DFT results

Ag at the Σ13 (31-40)[0001] symmetric tilt grain boundary in hcp Ru, substituting for Ru 0.7 Å from the boundary plane, one solute atom per 0.83 nm² / r2SCAN (remark: this method missed its lab check) / E_seg vs. substitutional solute in bulk Ru (E_seg < 0: segregation favored) -0.39 eV